First-principles data

Q: What does DFT-PBEsol give for the (100) surface plane of CaCo2Sb2 in I4/mmm (8.5 Å thick layer)?
A: The N(E) within ~0.2 eV of E_F is 0.883 states/eV per atom, the DOS spin polarization near E_F is -30.79 % and the maximum local spin moment is 1.126 Bohr magnetons.